PET-OMat-S (machine-learned potential) run on Zr2SiGeO8 in I-4 finished: excess enthalpy over a mechanical mixture of I41/a ZrGeO₄ and I41/a ZrSiO₄ = 4.909 meV per atom